First-principles data

HSE06 gives RbCuWO4 (I-4, no. 82) a calculated band gap of 3.15 eV.